Relaxed structures from a DFT study of the reaction O-H* + AlMe2(OiPr) → O-AlMe(OiPr)* + CH4 (first ligand exchange) on chlorinated α-Al2O3(0001), with 5.1 terminal Cl and 5.1 bridging OH per nm²

They can include metastable forms and reference structures, such as a clean host or a free molecule. Learned potentials proposed many of the starting structures, and made any amorphous part.

A slab (Al56Cl14H14O84), relaxed in r2SCAN+rVV10 with the first 49 atoms held:
168
Lattice="12.5758 0 0 -6.2879 10.891 0 0 0 30" pbc="T T F"
Cl 7.958 1.451 6
Cl 3.473 2.996 6
Cl -1.035 4.543 6
Cl 7.07 6.114 6
Cl 2.557 7.667 6
Cl -1.926 9.218 6
Cl 6.163 10.778 6
H 1.761 1.189 7.833
H 9.84 2.75 7.829
H 5.354 4.301 7.833
H 0.86 5.86 7.831
H -3.632 7.416 7.831
H 4.453 8.972 7.831
H -0.038 10.528 7.832
Al 7.937 1.525 8.087
Al 3.446 3.079 8.087
Al -1.046 4.635 8.087
Al 7.04 6.192 8.087
Al 2.547 7.748 8.087
Al -1.944 9.303 8.087
Al 6.141 10.86 8.087
O 1.212 1.088 8.631
O 9.296 2.645 8.631
O 4.805 4.2 8.631
O 0.312 5.756 8.629
O -4.177 7.312 8.631
O 3.905 8.868 8.629
O -0.585 10.424 8.63
O 10.987 0.624 8.8
O 3.785 1.535 8.829
O 6.496 2.179 8.801
O -0.706 3.09 8.828
O 2.005 3.735 8.8
O 7.377 4.646 8.828
O -2.487 5.291 8.801
O 2.886 6.202 8.827
O 5.598 6.847 8.8
O -1.605 7.758 8.828
O 1.106 8.403 8.801
O 6.479 9.314 8.828
O -3.385 9.959 8.801
O 1.988 10.87 8.827
Al 5.338 1.126 9.641
Al 0.847 2.682 9.64
Al 8.931 4.238 9.641
Al 4.44 5.794 9.639
Al -0.051 7.349 9.64
Al -4.543 8.906 9.64
Al 3.542 10.462 9.64
Al 2.735 0.52 9.987
Al 10.819 2.076 9.985
Al 6.328 3.632 9.986
Al 1.837 5.188 9.986
Al -2.655 6.744 9.986
Al 5.43 8.3 9.986
Al 0.938 9.856 9.986
O 4.308 0.078 10.88
O 6.747 0.546 10.912
O 9.61 0.964 10.923
O -0.184 1.634 10.879
O 2.255 2.102 10.912
O 5.119 2.52 10.923
O 7.901 3.19 10.88
O 10.339 3.658 10.913
O 0.627 4.076 10.923
O 3.41 4.746 10.878
O 5.848 5.214 10.912
O 8.712 5.632 10.923
O -1.082 6.302 10.88
O 1.357 6.769 10.912
O 4.22 7.188 10.922
O 7.003 7.858 10.879
O -3.135 8.325 10.913
O -0.271 8.743 10.924
O 2.511 9.414 10.879
O 4.95 9.881 10.912
O -4.762 10.299 10.923
Al 12.562 0.003 11.736
Al 8.071 1.559 11.737
Al 3.58 3.115 11.736
Al -0.912 4.671 11.737
Al 7.173 6.227 11.736
Al 2.681 7.783 11.736
Al -1.81 9.338 11.737
Al 5.408 1.029 12.245
Al 0.916 2.585 12.245
Al 9.001 4.141 12.245
Al 4.509 5.697 12.244
Al 0.018 7.253 12.245
Al -4.473 8.809 12.245
Al 3.611 10.365 12.244
O 8.36 0.068 13.059
O 11.224 0.488 13.069
O 1.087 0.955 13.102
O 3.869 1.624 13.057
O 6.733 2.043 13.069
O 9.172 2.51 13.103
O -0.623 3.18 13.059
O 2.241 3.6 13.069
O 4.68 4.066 13.102
O 7.462 4.736 13.058
O -2.25 5.155 13.07
O 0.189 5.622 13.103
O 2.97 6.291 13.057
O 5.834 6.711 13.069
O 8.273 7.178 13.103
O -1.521 7.847 13.059
O 1.343 8.267 13.069
O 3.782 8.734 13.102
O 6.563 9.403 13.057
O -3.148 9.823 13.069
O -0.709 10.29 13.103
Al 2.659 0.513 13.999
Al 10.744 2.068 14.002
Al 6.252 3.624 14
Al 1.761 5.18 14.001
Al -2.73 6.736 14.002
Al 5.354 8.292 14
Al 0.863 9.848 14.002
Al 8.14 1.463 14.336
Al 3.649 3.019 14.335
Al -0.843 4.575 14.336
Al 7.242 6.131 14.336
Al 2.75 7.687 14.335
Al -1.741 9.243 14.336
Al -6.232 10.799 14.335
O 6.982 0.413 15.183
O 9.692 1.05 15.155
O 2.492 1.967 15.179
O 5.201 2.606 15.153
O -2 3.524 15.183
O 0.709 4.161 15.155
O 6.084 5.08 15.181
O 8.794 5.718 15.154
O 1.594 6.635 15.18
O 4.302 7.273 15.154
O -2.899 8.192 15.183
O -0.189 8.829 15.155
O 5.187 9.747 15.18
O -4.68 10.385 15.153
O -0.31 1.499 15.358
O 7.774 3.055 15.357
O 3.283 4.61 15.357
O -1.207 6.167 15.359
O 6.876 7.722 15.357
O 2.385 9.278 15.358
O -2.107 10.834 15.356
Al 5.539 1.064 15.898
Al 1.051 2.619 15.898
Al 9.133 4.175 15.898
Al 4.642 5.73 15.898
Al 0.153 7.287 15.898
Al -4.342 8.843 15.898
Al 3.746 10.398 15.898
H 11.723 1.389 16.159
H 7.231 2.947 16.157
H 2.74 4.5 16.158
H -1.751 6.057 16.158
H 6.333 7.613 16.157
H 1.842 9.168 16.159
H -2.65 10.727 16.157
Cl 5.516 1.15 17.985
Cl 1.063 2.701 17.984
Cl 9.115 4.26 17.985
Cl 4.636 5.812 17.985
Cl 0.16 7.376 17.985
Cl -4.361 8.93 17.985
Cl 3.755 10.482 17.985

A slab (Al57C5Cl14H27O85), relaxed in r2SCAN+rVV10 with the first 49 atoms held:
188
Lattice="12.5758 0 0 -6.2879 10.891 0 0 0 30" pbc="T T F"
Cl 7.958 1.451 6
Cl 3.473 2.996 6
Cl -1.035 4.543 6
Cl 7.07 6.114 6
Cl 2.557 7.667 6
Cl -1.926 9.218 6
Cl 6.163 10.778 6
H 1.761 1.189 7.833
H 9.84 2.75 7.829
H 5.354 4.301 7.833
H 0.86 5.86 7.831
H -3.632 7.416 7.831
H 4.453 8.972 7.831
H -0.038 10.528 7.832
Al 7.937 1.525 8.087
Al 3.446 3.079 8.087
Al -1.046 4.635 8.087
Al 7.04 6.192 8.087
Al 2.547 7.748 8.087
Al -1.944 9.303 8.087
Al 6.141 10.86 8.087
O 1.212 1.088 8.631
O 9.296 2.645 8.631
O 4.805 4.2 8.631
O 0.312 5.756 8.629
O -4.177 7.312 8.631
O 3.905 8.868 8.629
O -0.585 10.424 8.63
O 10.987 0.624 8.8
O 3.785 1.535 8.829
O 6.496 2.179 8.801
O -0.706 3.09 8.828
O 2.005 3.735 8.8
O 7.377 4.646 8.828
O -2.487 5.291 8.801
O 2.886 6.202 8.827
O 5.598 6.847 8.8
O -1.605 7.758 8.828
O 1.106 8.403 8.801
O 6.479 9.314 8.828
O -3.385 9.959 8.801
O 1.988 10.87 8.827
Al 5.338 1.126 9.641
Al 0.847 2.682 9.64
Al 8.931 4.238 9.641
Al 4.44 5.794 9.639
Al -0.051 7.349 9.64
Al -4.543 8.906 9.64
Al 3.542 10.462 9.64
Al 2.735 0.52 9.988
Al 10.819 2.076 9.987
Al 6.327 3.631 9.987
Al 1.838 5.188 9.986
Al -2.655 6.744 9.985
Al 5.428 8.299 9.983
Al 0.938 9.858 9.988
O 4.308 0.08 10.885
O 6.748 0.549 10.92
O 9.607 0.961 10.926
O -0.18 1.63 10.879
O 2.257 2.099 10.916
O 5.12 2.518 10.93
O 7.898 3.19 10.88
O 10.338 3.659 10.908
O 0.63 4.077 10.917
O 3.411 4.741 10.883
O 5.844 5.209 10.906
O 8.71 5.632 10.919
O -1.083 6.306 10.877
O 1.356 6.773 10.91
O 4.218 7.188 10.914
O 7.003 7.859 10.874
O -3.132 8.328 10.912
O -0.272 8.746 10.926
O 2.508 9.417 10.881
O 4.948 9.88 10.91
O -4.761 10.3 10.924
Al 8.072 1.564 11.748
Al 3.582 3.111 11.748
Al -0.911 4.672 11.726
Al 7.169 6.226 11.724
Al 2.684 7.783 11.731
Al -1.808 9.341 11.738
Al 6.272 10.889 11.736
Al 0.92 2.582 12.242
Al 8.996 4.144 12.246
Al 4.51 5.684 12.244
Al 0.018 7.26 12.244
Al -4.47 8.807 12.239
Al 3.603 10.37 12.245
Al 5.412 1.034 12.255
O -0.619 3.179 13.039
O 2.969 6.292 13.044
O 5.829 6.707 13.043
O 8.354 0.071 13.083
O 11.227 0.487 13.065
O 1.094 0.952 13.118
O 3.87 1.627 13.071
O 6.727 2.041 13.097
O 9.171 2.502 13.082
O 2.244 3.593 13.069
O 4.686 4.056 13.125
O 7.449 4.733 13.05
O -2.251 5.161 13.064
O 0.191 5.625 13.085
O 8.276 7.181 13.091
O -1.52 7.851 13.069
O 1.34 8.275 13.076
O 3.779 8.738 13.092
O 6.572 9.41 13.053
O -3.15 9.825 13.075
O -0.703 10.295 13.115
Al 2.667 0.516 14
Al 10.741 2.068 13.976
Al 6.262 3.618 14.047
Al 1.764 5.182 13.981
Al -2.735 6.737 14.015
Al 5.354 8.288 13.98
Al 0.862 9.861 14.027
Al -0.841 4.582 14.313
Al 7.222 6.123 14.306
Al 2.747 7.691 14.323
Al -1.742 9.253 14.334
Al -6.222 10.796 14.342
Al 8.138 1.485 14.361
Al 3.655 3.014 14.359
O -1.995 3.51 15.133
O 0.709 4.172 15.126
O 8.764 5.734 15.131
O 4.296 7.278 15.129
O 6.988 0.436 15.25
O 9.699 1.051 15.153
O 2.479 1.969 15.207
O 5.193 2.591 15.219
O 6.063 5.097 15.19
O 1.591 6.635 15.163
O -2.89 8.205 15.198
O -0.198 8.84 15.172
O 5.19 9.743 15.164
O -4.668 10.371 15.199
O 7.826 3.096 15.328
O 6.836 7.724 15.263
O -2.1 10.865 15.335
O -0.303 1.49 15.363
O 3.274 4.611 15.351
O -1.207 6.149 15.37
O 2.387 9.277 15.372
Al 1.024 2.644 15.885
Al 9.186 4.222 15.889
Al 4.616 5.747 15.902
Al 0.145 7.276 15.876
Al -4.373 8.782 15.878
Al 3.757 10.397 15.882
Al 5.544 1.061 15.997
H 11.707 1.391 16.15
H 2.714 4.535 16.144
H 6.328 7.614 16.087
H -2.741 10.78 16.061
H 7.305 3.026 16.192
H -1.673 5.915 16.215
H 1.866 9.127 16.181
H 2.624 0.645 17.454
H -1.828 9.809 17.551
O 5.375 0.78 17.766
Cl -2.669 4.77 17.816
Cl 6.789 3.459 17.924
Cl -4.657 8.374 17.928
Cl 0.901 2.871 17.968
Cl 4.366 5.951 17.972
Cl 0.283 7.421 17.966
Cl 3.889 10.506 17.967
C -1.853 10.624 18.284
C 3.077 0.382 18.415
H -3.908 10.621 18.933
H 3.172 1.308 18.977
Al 6.081 1.807 19.236
H 7.955 0.038 19.549
H -0.347 9.687 19.531
C -1.373 10.04 19.593
H 3.968 3.24 19.707
H -2.013 9.185 19.819
C 7.594 0.921 20.078
H 8.446 1.601 20.166
C 4.704 2.693 20.303
H -1.472 10.749 20.418
H 5.221 3.45 20.905
H 4.158 2.061 21.008
H 7.333 0.602 21.093

A slab (Al57C5Cl14H27O85), relaxed in r2SCAN+rVV10 with the first 49 atoms held:
188
Lattice="12.5758 0 0 -6.2879 10.891 0 0 0 30" pbc="T T F"
Cl 7.958 1.451 6
Cl 3.473 2.996 6
Cl -1.035 4.543 6
Cl 7.07 6.114 6
Cl 2.557 7.667 6
Cl -1.926 9.218 6
Cl 6.163 10.778 6
H 1.761 1.189 7.833
H 9.84 2.75 7.829
H 5.354 4.301 7.833
H 0.86 5.86 7.831
H -3.632 7.416 7.831
H 4.453 8.972 7.831
H -0.038 10.528 7.832
Al 7.937 1.525 8.087
Al 3.446 3.079 8.087
Al -1.046 4.635 8.087
Al 7.04 6.192 8.087
Al 2.547 7.748 8.087
Al -1.944 9.303 8.087
Al 6.141 10.86 8.087
O 1.212 1.088 8.631
O 9.296 2.645 8.631
O 4.805 4.2 8.631
O 0.312 5.756 8.629
O -4.177 7.312 8.631
O 3.905 8.868 8.629
O -0.585 10.424 8.63
O 10.987 0.624 8.8
O 3.785 1.535 8.829
O 6.496 2.179 8.801
O -0.706 3.09 8.828
O 2.005 3.735 8.8
O 7.377 4.646 8.828
O -2.487 5.291 8.801
O 2.886 6.202 8.827
O 5.598 6.847 8.8
O -1.605 7.758 8.828
O 1.106 8.403 8.801
O 6.479 9.314 8.828
O -3.385 9.959 8.801
O 1.988 10.87 8.827
Al 5.338 1.126 9.641
Al 0.847 2.682 9.64
Al 8.931 4.238 9.641
Al 4.44 5.794 9.639
Al -0.051 7.349 9.64
Al -4.543 8.906 9.64
Al 3.542 10.462 9.64
Al 2.737 0.519 9.99
Al 10.818 2.076 9.986
Al 6.328 3.63 9.988
Al 1.837 5.187 9.983
Al -2.656 6.745 9.985
Al 5.429 8.3 9.982
Al 0.937 9.858 9.989
O 4.31 0.078 10.892
O 6.748 0.547 10.925
O 9.605 0.961 10.927
O -0.181 1.63 10.878
O 2.259 2.098 10.916
O 5.12 2.516 10.931
O 7.897 3.189 10.882
O 10.337 3.658 10.908
O 0.629 4.075 10.915
O 3.411 4.741 10.877
O 5.846 5.211 10.905
O 8.71 5.633 10.919
O -1.085 6.307 10.876
O 1.354 6.773 10.904
O 4.22 7.19 10.909
O 7.005 7.861 10.874
O -3.13 8.329 10.917
O -0.274 8.746 10.928
O 2.507 9.419 10.879
O 4.948 9.881 10.908
O -4.759 10.3 10.926
Al 3.583 3.113 11.743
Al -0.913 4.673 11.724
Al 7.173 6.228 11.725
Al 2.682 7.783 11.719
Al -1.808 9.338 11.749
Al 6.271 10.888 11.734
Al 8.07 1.564 11.754
Al 0.917 2.581 12.239
Al 8.997 4.143 12.248
Al 4.514 5.689 12.237
Al 0.016 7.26 12.244
Al -4.466 8.807 12.244
Al 3.599 10.371 12.244
Al 5.412 1.029 12.261
O -0.622 3.178 13.037
O 7.451 4.737 13.048
O 2.972 6.293 13.023
O 5.833 6.713 13.038
O 8.353 0.071 13.092
O 11.224 0.486 13.064
O 1.094 0.955 13.117
O 3.872 1.625 13.081
O 6.725 2.042 13.1
O 9.166 2.5 13.087
O 2.244 3.59 13.065
O 4.682 4.059 13.113
O -2.254 5.16 13.064
O 0.188 5.619 13.072
O 8.281 7.183 13.1
O -1.518 7.851 13.08
O 1.339 8.276 13.067
O 3.782 8.74 13.083
O 6.572 9.413 13.055
O -3.146 9.826 13.087
O -0.701 10.292 13.136
Al 2.663 0.518 14.005
Al 10.737 2.067 13.978
Al 6.259 3.63 14.028
Al 1.763 5.181 13.958
Al -2.73 6.732 14.032
Al 5.356 8.292 13.976
Al 0.868 9.851 14.043
Al -0.845 4.577 14.31
Al 7.225 6.129 14.31
Al 2.751 7.689 14.298
Al -6.226 10.799 14.339
Al 8.133 1.484 14.372
Al 3.652 3.022 14.357
Al -1.734 9.245 14.356
O -2.005 3.509 15.133
O 0.712 4.173 15.12
O 8.757 5.732 15.147
O 1.603 6.625 15.122
O 4.295 7.286 15.113
O 9.697 1.049 15.167
O 2.486 1.974 15.217
O 5.2 2.62 15.208
O 6.052 5.106 15.173
O -2.896 8.207 15.214
O -0.187 8.813 15.201
O 5.19 9.748 15.171
O -4.67 10.383 15.195
O 6.979 0.436 15.265
O -0.311 1.498 15.338
O 7.827 3.099 15.339
O 3.274 4.618 15.343
O -1.211 6.147 15.345
O 6.837 7.728 15.275
O 2.379 9.272 15.342
O -2.087 10.858 15.377
Al 1.019 2.643 15.879
Al 9.193 4.231 15.924
Al 4.61 5.759 15.892
Al 0.167 7.229 15.873
Al -4.38 8.799 15.884
Al 3.745 10.386 15.881
Al 5.533 1.095 15.983
H 11.698 1.417 16.125
H 2.688 4.57 16.118
H 6.321 7.625 16.095
H -2.724 10.775 16.107
H 7.283 3.096 16.178
H -1.645 5.884 16.21
H 1.881 9.107 16.162
H -1.588 9.324 17.366
H 2.675 0.348 17.563
O 5.369 1.153 17.761
Cl -2.498 4.842 17.781
Cl 6.97 3.867 17.927
Cl 0.446 7.048 17.946
Cl -4.7 8.521 17.948
Cl 0.771 2.817 17.956
Cl 4.33 6.019 17.952
Cl 3.725 10.378 17.975
C -1.284 9.686 18.349
H -0.203 9.596 18.431
C 3.132 0.55 18.538
C 4.592 0.21 18.619
H 2.983 1.602 18.756
H -1.737 9.019 19.084
Al 6.081 2.26 19.163
H -3.717 10.849 19.261
H 8.41 1.219 19.447
H 3.846 3.541 19.538
H 4.915 0.434 19.644
C 7.503 1.272 20.053
C 4.628 3.1 20.161
H 7.255 0.247 20.342
H 5.053 3.928 20.738
H 4.141 2.437 20.883
H 7.774 1.796 20.975

A slab (Al57C5Cl14H27O85), relaxed in r2SCAN+rVV10 with the first 49 atoms held:
188
Lattice="12.5758 0 0 -6.2879 10.891 0 0 0 30" pbc="T T F"
Cl 7.958 1.451 6
Cl 3.473 2.996 6
Cl -1.035 4.543 6
Cl 7.07 6.114 6
Cl 2.557 7.667 6
Cl -1.926 9.218 6
Cl 6.163 10.778 6.001
H 1.761 1.189 7.833
H 9.84 2.75 7.829
H 5.354 4.301 7.833
H 0.86 5.86 7.831
H -3.632 7.416 7.831
H 4.453 8.972 7.831
H -0.038 10.528 7.832
Al 7.937 1.525 8.087
Al 3.446 3.079 8.087
Al -1.046 4.635 8.087
Al 7.04 6.192 8.087
Al 2.547 7.748 8.087
Al -1.944 9.303 8.087
Al 6.141 10.86 8.087
O 1.212 1.088 8.631
O 9.296 2.645 8.631
O 4.805 4.2 8.631
O 0.312 5.756 8.629
O -4.177 7.312 8.631
O 3.905 8.868 8.629
O -0.585 10.424 8.63
O 10.987 0.624 8.8
O 3.785 1.535 8.829
O 6.496 2.179 8.801
O -0.706 3.09 8.828
O 2.005 3.735 8.8
O 7.378 4.646 8.828
O -2.487 5.291 8.801
O 2.886 6.202 8.827
O 5.598 6.847 8.8
O -1.605 7.758 8.828
O 1.106 8.403 8.801
O 6.479 9.314 8.828
O -3.385 9.958 8.801
O 1.988 10.87 8.827
Al 5.338 1.126 9.641
Al 0.847 2.682 9.64
Al 8.931 4.238 9.641
Al 4.44 5.794 9.639
Al -0.051 7.35 9.64
Al -4.543 8.906 9.64
Al 3.542 10.462 9.64
Al 2.734 0.522 9.988
Al 10.819 2.077 9.984
Al 6.327 3.632 9.987
Al 1.838 5.187 9.988
Al -2.654 6.743 9.986
Al 5.43 8.299 9.986
Al 0.937 9.856 9.985
O 4.306 0.081 10.88
O 6.745 0.547 10.911
O 9.608 0.964 10.919
O -0.182 1.636 10.875
O 2.258 2.107 10.919
O 5.118 2.52 10.927
O 7.901 3.189 10.878
O 10.341 3.657 10.912
O 0.631 4.077 10.926
O 3.408 4.746 10.883
O 5.846 5.214 10.912
O 8.713 5.632 10.92
O -1.079 6.299 10.883
O 1.356 6.769 10.913
O 4.218 7.186 10.925
O 7.003 7.857 10.878
O -3.135 8.326 10.911
O -0.272 8.744 10.921
O 2.51 9.413 10.878
O 4.949 9.878 10.906
O -4.764 10.299 10.921
Al 12.56 0.005 11.725
Al 8.071 1.558 11.733
Al -0.909 4.667 11.741
Al 7.173 6.225 11.733
Al 2.68 7.782 11.737
Al -1.81 9.339 11.732
Al 3.582 3.119 11.75
Al 5.402 1.034 12.244
Al 0.923 2.589 12.249
Al 9.006 4.141 12.242
Al 4.504 5.701 12.25
Al 0.018 7.246 12.247
Al -4.473 8.808 12.245
Al 3.608 10.36 12.239
O 11.221 0.481 13.048
O 7.468 4.736 13.047
O 8.357 0.07 13.054
O 1.092 0.953 13.095
O 3.868 1.63 13.072
O 6.734 2.045 13.069
O 9.174 2.509 13.101
O -0.617 3.185 13.053
O 2.241 3.604 13.096
O 4.676 4.066 13.1
O -2.246 5.153 13.07
O 0.195 5.62 13.122
O 2.96 6.288 13.066
O 5.836 6.713 13.07
O 8.278 7.176 13.098
O -1.521 7.847 13.054
O 1.34 8.267 13.068
O 3.777 8.735 13.1
O 6.561 9.395 13.058
O -3.15 9.825 13.069
O -0.712 10.295 13.096
Al 2.657 0.522 14.01
Al 10.752 2.062 13.986
Al 6.252 3.626 13.981
Al 1.763 5.18 14.039
Al -2.725 6.733 13.996
Al 5.348 8.287 14.013
Al 0.858 9.852 13.988
Al 8.142 1.466 14.335
Al -0.831 4.568 14.345
Al 7.253 6.133 14.329
Al 2.735 7.688 14.333
Al -1.748 9.244 14.326
Al 6.338 10.792 14.314
Al 3.649 3.036 14.364
O 9.692 1.046 15.149
O 6.094 5.063 15.147
O 4.28 7.278 15.138
O -0.192 8.838 15.136
O -4.692 10.39 15.148
O 6.984 0.414 15.183
O 2.496 1.977 15.213
O 5.213 2.606 15.157
O -1.994 3.515 15.177
O 0.712 4.15 15.197
O 8.8 5.712 15.154
O 1.58 6.647 15.208
O -2.901 8.189 15.175
O 5.185 9.75 15.18
O -0.337 1.501 15.269
O 7.79 3.053 15.371
O 3.335 4.634 15.413
O -1.21 6.164 15.361
O 6.887 7.703 15.384
O 2.378 9.282 15.357
O -2.112 10.827 15.355
Al 5.534 1.056 15.887
Al 1.025 2.584 15.938
Al 9.148 4.172 15.892
Al 4.704 5.773 15.904
Al 0.128 7.305 15.902
Al -4.346 8.846 15.884
Al 3.74 10.394 15.888
H 11.694 1.386 16.066
H 7.21 2.957 16.146
H 1.815 9.19 16.144
H 2.794 4.54 16.236
H -1.769 6.068 16.153
H 6.411 7.483 16.225
H -2.632 10.689 16.167
Cl 5.388 6.312 17.842
C 0.761 2.223 17.853
Cl 5.473 1.129 17.981
Cl 9.272 4.284 17.985
Cl -0.051 7.542 17.978
Cl -4.218 9.065 17.971
Cl 3.723 10.506 17.984
H 0.238 1.291 18.093
Cl 2.297 4.998 18.226
H 1.772 2.089 18.271
H 0.173 3.034 18.3
Al 1.73 3.57 19.762
O 3.061 2.635 20.18
H -0.49 4.712 20.263
H 1.938 0.224 20.354
H 4.252 1.074 20.663
C 0.19 4.06 20.817
C 3.41 1.619 21.104
H -0.378 3.182 21.136
C 2.257 0.651 21.307
H 0.49 4.596 21.722
H 1.406 1.163 21.767
H -3.74 10.718 21.962
H 4.675 2.958 22.221
C 3.866 2.252 22.407
H 3.036 2.788 22.877
H 4.221 1.491 23.105

A slab (Al57C4Cl14H23O85), relaxed in r2SCAN+rVV10 with the first 49 atoms held:
183
Lattice="12.5758 0 0 -6.2879 10.891 0 0 0 30" pbc="T T F"
Cl 7.958 1.451 6
Cl 3.473 2.996 6
Cl -1.035 4.543 6
Cl 7.07 6.114 6
Cl 2.557 7.667 6
Cl -1.926 9.218 6
Cl 6.163 10.778 6
H 1.761 1.189 7.833
H 9.84 2.75 7.829
H 5.354 4.301 7.833
H 0.86 5.86 7.831
H -3.632 7.416 7.831
H 4.453 8.972 7.831
H -0.038 10.528 7.832
Al 7.937 1.525 8.087
Al 3.446 3.079 8.087
Al -1.046 4.635 8.087
Al 7.04 6.192 8.087
Al 2.547 7.748 8.087
Al -1.944 9.303 8.087
Al 6.141 10.86 8.087
O 1.212 1.088 8.631
O 9.296 2.645 8.631
O 4.805 4.2 8.631
O 0.312 5.756 8.629
O -4.177 7.312 8.631
O 3.905 8.868 8.629
O -0.585 10.424 8.63
O 10.987 0.624 8.8
O 3.785 1.535 8.829
O 6.496 2.179 8.801
O -0.706 3.09 8.828
O 2.005 3.735 8.8
O 7.377 4.646 8.828
O -2.487 5.291 8.801
O 2.886 6.202 8.827
O 5.598 6.847 8.8
O -1.605 7.758 8.828
O 1.106 8.403 8.801
O 6.479 9.314 8.828
O -3.385 9.959 8.801
O 1.988 10.87 8.827
Al 5.338 1.126 9.641
Al 0.847 2.682 9.64
Al 8.931 4.238 9.641
Al 4.44 5.794 9.639
Al -0.051 7.349 9.64
Al -4.543 8.906 9.64
Al 3.542 10.462 9.64
Al 2.733 0.521 9.988
Al 10.819 2.076 9.986
Al 6.329 3.633 9.989
Al 1.837 5.187 9.981
Al -2.66 6.744 9.984
Al 5.429 8.3 9.986
Al 0.94 9.857 9.985
O 4.312 0.075 10.884
O 6.747 0.548 10.921
O 9.61 0.966 10.919
O -0.186 1.634 10.875
O 2.25 2.103 10.901
O 5.125 2.519 10.924
O 7.898 3.192 10.889
O 10.333 3.661 10.911
O 0.623 4.078 10.917
O 3.41 4.744 10.873
O 5.849 5.215 10.913
O 8.709 5.635 10.925
O -1.09 6.307 10.885
O 1.352 6.766 10.902
O 4.224 7.185 10.913
O 7.004 7.86 10.881
O -3.129 8.323 10.923
O -0.278 8.745 10.926
O 2.506 9.413 10.881
O 4.952 9.885 10.911
O -4.761 10.294 10.927
Al 12.561 0.009 11.747
Al 8.081 1.566 11.746
Al 3.577 3.113 11.724
Al -0.916 4.663 11.731
Al 7.17 6.227 11.738
Al 2.691 7.768 11.738
Al -1.812 9.341 11.734
Al 0.903 2.582 12.24
Al 4.509 5.698 12.248
Al 0.006 7.238 12.223
Al -4.484 8.818 12.246
Al 3.622 10.369 12.246
Al 5.413 1.04 12.255
Al 8.999 4.141 12.258
O 8.358 0.103 13.042
O 3.853 1.625 13.023
O -0.635 3.181 13.048
O 2.973 6.302 13.049
O 1.315 8.246 13.041
O 11.212 0.49 13.074
O 1.08 0.944 13.076
O 6.737 2.029 13.107
O 9.18 2.511 13.115
O 2.237 3.601 13.051
O 4.682 4.066 13.099
O 7.456 4.743 13.064
O -2.254 5.175 13.074
O 0.181 5.626 13.091
O 5.83 6.72 13.076
O 8.272 7.197 13.11
O -1.487 7.866 13.115
O 3.771 8.722 13.064
O 6.554 9.406 13.07
O -3.135 9.829 13.071
O -0.671 10.293 13.138
Al 0.961 9.82 13.88
Al 2.638 0.528 13.974
Al 6.247 3.622 14.032
Al 1.77 5.184 13.967
Al -2.742 6.759 14.006
Al 5.321 8.309 14.005
Al 10.747 2.044 14.07
Al 3.638 3.014 14.309
Al -0.855 4.567 14.31
Al 7.222 6.142 14.335
Al -1.744 9.301 14.347
Al 8.147 1.494 14.362
Al 2.741 7.768 14.373
Al 6.299 10.793 14.358
O 2.472 1.968 15.147
O 5.163 2.572 15.115
O 0.695 4.183 15.123
O 8.782 5.747 15.149
O 1.608 6.621 15.14
O 9.648 1.042 15.208
O -2.009 3.539 15.178
O 6.067 5.09 15.189
O 4.282 7.28 15.166
O -2.879 8.226 15.202
O 2.27 9.343 15.246
O 5.093 9.74 15.171
O -4.691 10.387 15.156
O 4.18 0.016 15.341
O 6.969 0.422 15.304
O -0.303 1.519 15.304
O -0.165 8.88 15.283
O 7.771 3.084 15.355
O 3.273 4.592 15.353
O -1.21 6.162 15.398
O 6.867 7.732 15.371
Al 0.18 7.214 15.842
Al 1.03 2.635 15.85
Al 9.127 4.197 15.882
Al 4.612 5.727 15.887
Al -4.352 8.847 15.898
Al 5.525 1.171 16.107
Al 3.678 10.407 16.094
H -2.744 10.763 16.06
H 11.862 1.201 16.203
H 7.243 2.942 16.208
H 2.744 4.429 16.159
H -1.764 6.011 16.189
H 6.304 7.624 16.156
Al 0.878 9.928 16.535
O 2.363 10.214 17.495
Cl 11.429 0.306 17.68
H -1.348 9.52 17.683
C -0.773 10.449 17.704
H 4.719 0.316 17.83
Cl 6.247 2.468 17.772
Cl 1.366 2.959 17.908
Cl 0.455 7.5 17.924
Cl 9.374 4.502 17.95
Cl 4.597 5.838 17.984
Cl -4.292 8.909 17.997
H -0.315 10.543 18.692
H 3.229 8.118 18.847
C 2.375 10.092 18.976
H 1.382 9.702 19.211
H 8.074 1.254 19.284
H 4.399 9.367 19.309
C 3.368 9.038 19.413
H 9.801 0.962 19.534
C 8.807 0.542 19.659
H 3.189 8.81 20.466
H 8.625 0.4 20.727
